DFT results

With r²SCAN+rVV10, we obtain for the (001) surface of BaYAgSe2S in Cmcm (ending in half a plane of BaAgS over Se, from the bulk band edges) a VBM depth below vacuum of 4.47 eV.
With HSE06, we obtain for a (100) slab of CrTa$_2$O$_6$ in P4$_2$/mnm, No. 136 (3 O termination above CrTa$_2$, from the bulk band edges) a VBM depth below vacuum of 5.64 eV.
With r2SCAN, we obtain for the (110) surface of FeSe2 in Pa-3 (ending in half a plane of Se over FeSe and Se, from the bulk band edges) a VBM depth below vacuum of 5.40 eV.
Calculations on a (101) slab of Ag$_2$AlBO$_4$ in I$\bar{4}$, No. 82 (BO termination above O, from the bulk band edges) with r2SCAN yield a VBM depth below vacuum of 7.01 eV.
Calculations on a (010) slab of Cd(NH$_3$)$_2$B$_6$O$_{10}$N$_2$H$_6$ in Fdd2, No. 43 (H termination above 2 H, N, H, H and N, from the bulk band edges) with r²SCAN+rVV10 yield a VBM depth below vacuum of 3.73 eV.
With r²SCAN+U, we obtain for a (001) slab of sodium ferrate(IV) in P$\bar{1}$, No. 2 (Na termination above O, from the bulk band edges) a VBM depth below vacuum of 3.58 eV.
Calculations on a (102) slab of MgCd$_2$ZnTe$_4$ in I$\bar{4}$, No. 82 (MgCd$_2$ZnTe$_3$ termination above Te, from the bulk band edges) with r²SCAN+rVV10 yield a VBM depth below vacuum of 5.67 eV.
With r²SCAN+rVV10, we obtain for the (110) surface of stannite Cu2HgSiTe4 in I-42m (ending in half a plane of Cu over Te, from the bulk band edges) a VBM depth below vacuum of 4.98 eV.
Calculations on a (001) slab of CaLaAl$_3$O$_7$ in P2$_1$, No. 4 (O termination above LaAlO, from the bulk band edges) with r2SCAN yield a VBM depth below vacuum of 7.13 eV.
Calculations on a (100) slab of BaCaV$_2$O$_7$ in Pnma, No. 62 (O termination above Ba, from the bulk band edges) with r2SCAN yield a VBM depth below vacuum of 6.76 eV.
Calculations on a (010) slab of potassium calcium bromide in Pnma, No. 62 (a half-occupied layer of KBr termination above Br, from the bulk band edges) with r²SCAN+rVV10 yield a VBM depth below vacuum of 6.83 eV.
With HSE06, we obtain for a (100) slab of Ge$_5$Te$_4$S in Imm2, No. 44 (Ge$_5$Te$_4$S termination above Ge$_5$Te$_4$S, from the bulk band edges) a VBM depth below vacuum of 4.51 eV.
With HSE06, we obtain for the (110) surface of BaLa2PtO5 in P4/mbm (ending in La over half a plane of Ba2O2 and 2 O, from the bulk band edges) (remark: The ionisation energy lies outside the usual range, so it may be wrong) a VBM depth below vacuum of 2.17 eV.
Calculations on a (10$\bar{1}$) slab of Sr$_2$SiS$_4$ in P2$_1$/m, No. 11 (Sr termination above S, from the bulk band edges) with r2SCAN yield a VBM depth below vacuum of 4.67 eV.
With r2SCAN, we obtain for a (100) slab of Ga$_2$AlN$_3$ in Imm2, No. 44 (Ga$_2$AlN$_3$ termination above Ga$_2$AlN$_3$, from the bulk band edges) a VBM depth below vacuum of 6.15 eV.
Calculations on a (010) slab of Cs$_2$SiAs$_2$ in Ibam, No. 72 (Cs termination above As, from the bulk band edges) with HSE06 yield a VBM depth below vacuum of 2.31 eV.